According to PBE, KAu3S2 in C2/m (biaxially strained by -2.25% in the (001) plane) has a longest distance from K to its first shell of neighbours of 3.519 Å.
According to PBE, KBiSn2O6 in Amm2 (uniaxially strained by +1% along [010]) has a longest distance from K to its first shell of neighbours of 3.594 Å and a mean transverse strain of -0.256 %.
According to PBEsol, K2SnO3 (potassium stannate) in Pnma (biaxially strained by +1.5% in the (100) plane) has a longest distance from K to its first shell of neighbours of 3.088 Å and a strain normal to the (100) plane of -0.491 %.
At the r2SCAN level, K6Si2O7 in P21/c (at 16 GPa) shows a longest distance from K to its first shell of neighbours of 2.804 Å and a change in volume of -19.00 %.
At the PBE level, KScHf2O6 in Amm2 shows a longest distance from K to its first shell of neighbours of 3.654 Å.
At the PBE level, KBiHf2O6 in Amm2 (biaxially strained by +3% in the (001) plane) shows a longest distance from K to its first shell of neighbours of 3.643 Å and a strain normal to the (001) plane of -2.382 %.
According to PBEsol, KSrFe4As4 in C2/m (uniaxially strained by -0.5% along [001]) has a longest distance from K to its first shell of neighbours of 3.846 Å.
According to PBE, KLaSn2O6 in Amm2 (biaxially strained by -1% in the (010) plane) has a longest distance from K to its first shell of neighbours of 3.094 Å and a strain normal to the (010) plane of 0.713 %.